Computed values

gas-phase dissociative ionization e⁻ + YCl3(NHMe2) → YCl3 + HNMe2⁺ + 2 e⁻
functional: r²SCAN-D4//ωB97X-D3(BJ)
remark: not checked against measurements
minimum energy thermochemically required for the reaction at 0 K: 9.60 eV

monoclinic HfO2 (P21/c), vanadium (V, which isn't a vacancy) on Hf's site, charge +1
functional: r2SCAN
remark: such values missed their lab check, which had only other elements; the frozen core may make Hf's shifts 10 to 20% too large
initial-state Hf 4f core-level binding energy shift relative to the pristine crystal for an atom 3.2 Å from the defect center: 0.30 eV
initial-state Hf 4f BE shift vs. the perfect crystal (avg. of 2 atoms, 3.4 Å from defect center): 0.22 eV
initial-state Hf 4f BE shift vs. the perfect crystal (avg. of 3 atoms, 3.5 Å from defect center): 0.10 eV
initial-state Hf 4f core-level binding energy shift relative to the pristine crystal for an atom 3.6 Å from the defect center: 0.11 eV
initial-state Hf 4f core-level binding energy shift relative to the pristine crystal for an atom 3.8 Å from the defect center: 0.40 eV
initial-state Hf 4f core-level binding energy shift relative to the pristine crystal for an atom 3.9 Å from the defect center: 0.42 eV

zinc blende ZnO with Cd on 33.3% of the cation sites, stress-free, one quasi-random Zn32Cd16O48 cell
functional: r²SCAN+rVV10
effective coordination number around Zn: 4.0
average bond length l_av of Zn: 1.972 Å
effective coordination number around Cd: 4.0
average bond length l_av of Cd: 2.178 Å
effective coordination number around O: 3.8
average bond length l_av of O: 2.018 Å

α-cristobalite SiO2(101) slab bearing 4.9 NH2 per square nanometer of surface, band of the symmetric N-H stretch of weakly hydrogen-bonded NH2 bonded to Si (the lower in wavenumber of 2 such; 4 modes per cell) at the reacting site before the step N-H* + HfCl4 → N-HfCl3* + HCl, cell area 1.6 nm²
functional: r²SCAN+rVV10
remark: not checked against measurements; one of several forms of this termination
surface-normal component of the infrared intensity per cell: 17 km/mol

loss of one H atom from adsorbed CH3N(CH2)CH3 to the surface, forming CH3N(CH)CH3* and H*, on Al-terminated Al3Ti(110)
functional: rev-vdW-DF2
remark: not checked against measurements
reaction energy with each species adsorbed separately: 0.63 eV

clean InP(110) surface, reaction PH2C(CH3)3(g) → PHC(CH3)3* + H* (dissociative adsorption; PHC(CH3)3 goes to the In atom and H to the P atom) at two bonded surface atoms (bare In and bare P), 1.47 nm² supercell
functional: r²SCAN+rVV10
remark: this method missed its lab check on barriers
transition-state energy above the adsorbed reactants: 1.33 eV
transition state energy E_TS referenced to the non-interacting reactants: 0.16 eV
reverse barrier: 1.04 eV

InGaZnO4 in a low-density amorphous state at 5.53 g/cm³, Ga atom (neighbours O at 1.79, 1.86, 1.91 and 1.92 Å; nearest metal Zn at 2.84 Å), undefected host, quenched structure no. 6
functional: r²SCAN ΔSCF
remark: not checked against measurements; a learned potential made the glass
Ga 2p XPS binding energy shift vs. the mean over Ga atoms in the defect-free film: 0.27 eV

amorphous In-Ga-Zn-O (In:Ga:Zn = 2:1:2), Zn atom (bonded to 4 O; 3.07 Å from the defect) at an O vacancy holding one H (charge -1; as H on metal; the missing O was bonded to 2 In, 1 Ga and 1 Zn; nearest metals Zn at 1.9 Å, In at 2.0 Å, In at 2.5 Å, Ga at 2.6 Å and Zn at 3.2 Å)
functional: LAK on r²SCAN geometries
remark: such values missed their lab check; a learned potential made the glass; metals trap two of the electrons, and in HSE06 such forms are almost never as stable as charge +1; the sign means little, as η is near 1
⁶⁷Zn C_Q: 18.3 MHz

V_O near the interfaces of SiO2 on the two polar faces of 4H-SiC, 0.9 Å into the amorphous SiO2 from interface 1, the Si face, (0001), of 4H-SiC against SiO2, total charge 0, reaction: Si-Si + H2O → Si-OH + H-Si
functional: HISS
remark: one path at one site in one model; the bonds that change differ from those named; an end point may not be fully relaxed; more than one step, with one saddle converged; not checked against measurements
forward energy barrier: 2.09 eV
reverse barrier: 2.57 eV

BHF2* on Mo(110)
functional: detailed balance with unit sticking on optB88-vdW//rev-vdW-DF2
remark: the same calculation in rev-vdW-DF2 missed its lab check on binding energies
log10 k_des (s⁻¹) at 200 °C: 5.2
log10 k_des (s⁻¹) at 300 °C: 7.2
log10 k_des (s⁻¹) at 400 °C: 8.6

gaseous SiMe3F⁺, doublet, cation of: fluorotrimethylsilane
functional: ωB97X-D3(BJ)
highest Hirshfeld spin population among the methyl ligands: 0.67
Hirshfeld ρ_s(F): 0.04

a-InGaO (In:Ga = 3:1), O atom (bonded to 2 In and 1 Ga; to 3 In and 1 Ga without the defect; 3.72 Å from the defect) at interstitial H (charge +1; as a hydroxyl; nearest metals In at 2.5 Å, In at 2.7 Å, In at 2.7 Å, In at 2.9 Å and In at 3.2 Å)
functional: LAK on r²SCAN geometries
remark: such values missed their lab check; a learned potential made the glass
C_Q(¹⁷O): 5.51 MHz

second transition state in the aqueous cleavage of the B-F bond of [B(OH)F2-F]⁻ by OH⁻, 3 further explicit waters, etchant at 1 mol/L, dissociative path; at this point: B-O forms
functional: B3LYP-D4/C-PCM
remark: continuum solvation is poor at so high a charge
interatomic distance r(B-F) for the bond to the departing group: 3.799 Å
unsigned wavenumber of the imaginary mode: 200 1/cm
bond-forming B–O distance: 2.012 Å
bond angle between the attacking and departing groups: 38 °

aqueous [WO2F2(OH)(H2O)]⁻, distorted octahedral, singlet
functional: B3LYP-D4/C-PCM with no outer waters
highest harmonic vibrational frequency: 3826 1/cm

Cl substituting for one Si atom at a depth of 4.9 Å in Ni/Si-terminated NiSi(111), unit cell with b < a < c
functional: BEEF-vdW on rescaled rev-vdW-DF2 geometries
remark: the same calculation in rev-vdW-DF2 missed its lab check on pure metals
ΔE for host + HCl(g) → host with Cl replacing one Si + ½ H2(g) + Si(s): 3.13 eV

beta-Ga2O3 (C2/m), Fe on Ga's site, octahedral Ga site, neutral, 5 unpaired electrons, 1e20 defects/cm³
functional: HSE06 (partly with r²SCAN force constants) + T-matrix and Boltzmann transport
remark: the same calculation in r2SCAN missed its lab check; leaves out scattering by the defect's spin or reorientation; the change in the bonds probably reaches beyond the atoms calculated
average rate of phonon scattering by defects at 1.5 THz: 0.065 ns⁻¹
average rate of phonon scattering by defects at 2 THz: 0.24 ns⁻¹
average rate of phonon scattering by defects at 3 THz: 0.66 ns⁻¹
average rate of phonon scattering by defects at 4 THz: 2.8 ns⁻¹
average rate of phonon scattering by defects at 6 THz: 3.1 ns⁻¹

RhPb (P6/mmm)
functional: HSE06
remark: not checked against measurements; the lattice has imaginary phonons at 295 K in one or more functionals
combined area of the spin-up and spin-down Fermi surfaces: 19.0 Å⁻²
average carrier speed at the Fermi level: 10.3 ×10⁵ m/s
density of states at the Fermi level: 0.259 states/(eV atom)

Ta (Im-3m), CTB on (112), after a lateral shift from the ideal structure
functional: RPBE on r²SCAN geometries
remark: not checked against measurements
planar fault energy: 239 mJ/m²

CuAl2 (I4/mcm), freestanding 0.57-nm-thick (110)-oriented thin film, 5 atomic layers, Al termination on both faces, as-cut d_12 = 1.35 Å to the subsurface Al layer, ordered H overlayer on the top face, coverage 4.9 atoms nm⁻²
functional: RPBE on rescaled r²SCAN geometries
remark: not checked against measurements
energy of adsorption per hydrogen atom from 1/2 H2, negative when bound, neglecting zero-point vibrations: -0.16 eV

the reaction C2H4* → CH2CH* + H* on Ru(0001) precovered with 9.8 CH per nm², 1.02 nm² cell
functional: r²SCAN+rVV10//rev-vdW-DF2
remark: not checked against measurements
reaction energy with each species adsorbed separately: -0.27 eV

amorphous In-Ga-Zn-O (In:Ga:Zn = 10:1:1), O atom (bonded to 4 In; 3.51 Å from the defect) at interstitial H (charge +1; as a hydroxyl; nearest metals Zn at 2.2 Å, In at 2.5 Å, In at 2.6 Å, In at 2.7 Å and In at 2.9 Å)
functional: HSE06 on r²SCAN geometries
remark: such values missed their lab check; a learned potential made the glass
C_Q(¹⁷O): 1.11 MHz

fcc Cu(111) / L12 Al3Li(111) junction, stack order bottom → top, 19:4 coincidence-lattice match, strained by at most 1.3%, twist angle 23° between consecutive crystals' close-packed rows
functional: r2SCAN
remark: an idealized interface; a layer is distorted or partly rebuilt
areal Bader charge density of the bottom Cu: -6.6 e/nm²
net Bader charge per unit area of the upper Al3Li: 6.6 e/nm²

wurtzite Al0.67Sc0.33N with Y on 16.7% of the cation sites, stress-free, one quasi-random Al24Sc16Y8N48 cell
functional: PBEsol
remark: the same calculation in r2SCAN+rVV10 missed its lab check
electronic dielectric constant in the basal plane: 5.92
optical dielectric constant along the c-axis: 6.20

[Hf(C2H3O2)(OH)3(H2O)2] (solvent: water), distorted octahedral, singlet, ligand bound by 1 carboxyl O; ligand, in any protonation state: acetate
functional: B3LYP-D4/C-PCM with no outer waters
highest harmonic vibrational frequency: 3845 1/cm

RuH(PF3)3* → RuH(PF3)2* + PF3* on Al-terminated RuAl(100)
functional: harmonic transition-state theory on r²SCAN+rVV10//rev-vdW-DF2
remark: the same calculation in rev-vdW-DF2 missed its lab check on barriers; only an estimate, as no saddle converged
lg(k_fwd/s⁻¹) at 200 °C: 4.5
lg(k_fwd/s⁻¹) at 300 °C: 6.0
lg(k_fwd/s⁻¹) at 400 °C: 7.1

Cl replacing one S atom in isolated 1L pentagonal PdS2
functional: rev-vdW-DF2
stable charge state at midgap Fermi level: 0.00 e

gas-phase reaction Y(Me-amd)3 + H2O → Y(OH)(Me-amd)2 + HMe-amd, Me-amd: N,N'-dimethylacetamidinato
functional: ωB97M(2)//PBE0-D3(BJ)
remark: not checked against measurements; the saddle lies below the separated products; the reactants first form a complex; the barrier from the reactants' complex may be much higher
one-step barrier height in enthalpy at 298 K with respect to the free reactants: -55.6 kJ/mol

gas-phase reaction Al(OMe)3 + H2S → Al(OMe)2(SH) + MeOH
functional: transition-state theory on PBE0-D3(BJ)
remark: not checked against measurements; the saddle lies below the separated products; the reactants first form a complex; the barrier from the reactants' complex may be much higher
log10(k′/s⁻¹), with k′ the pseudo-first-order rate constant at 100 Pa co-reactant and 200 °C: 6.1
log10(k′/s⁻¹), with k′ the pseudo-first-order rate constant at 100 Pa co-reactant and 300 °C: 5.5
log10(k′/s⁻¹), with k′ the pseudo-first-order rate constant at 100 Pa co-reactant and 400 °C: 5.1

the aqueous cleavage of the Si-N bond of Si(NH2)3-NH2 (a cluster model of silicon nitride) by H2PO4⁻, 3 further explicit waters, etchant at 1 mol/L, an alternative to the lowest path found, associative path
functional: r²SCAN-D4/SMD//B3LYP-D4
remark: this method missed its lab check; ωB97M-V's Si-N barriers are far below those from measured etch rates
largest free energy barrier at 25 °C measured from the reactants or any preceding minimum: 35.2 kJ/mol

LuNiGa (Pnma), r2SCAN-optimized geometry with lattice parameters b < a < c
functional: r²SCAN with spin–orbit coupling
average carrier speed at the Fermi level: 4.28 ×10⁵ m/s

amorphous hydrogenated carbon (a-C:H) containing 36 at.% hydrogen (C96H54 model), one H2O molecule, at rest in the lowest-energy site of one cell, centered 2.55 Å from the nearest atom of the pristine glass, shortest H–H contact 2.18 Å
functional: r²SCAN+rVV10
remark: the glass is a bond-switching model; for the intact gas, which may also react with the glass
molecular Bader charge: -0.04 e
largest bond distance within the molecule: 0.972 Å
largest shift in position of a host atom: 0.09 Å
energy cost of deforming the glass: 0.01 eV

first transition state in the aqueous cleavage of the Ga-O bond of [Ga(OH)3-OSi(OH)3]⁻ (a cluster model of a silicate of Ga) by H2O2 (keeping its O-O bond), 3 further explicit waters, etchant at 1 mol/L, a path on which the metal first binds the new group; at this point: Ga-O forms and H transfer
functional: B3LYP-D4/C-PCM
interatomic distance r(Ga-O) for the bond to the departing group: 1.836 Å
unsigned wavenumber of the imaginary mode: 63 1/cm
bond-forming Ga–O distance: 3.024 Å
bond angle between the attacking and departing groups: 85 °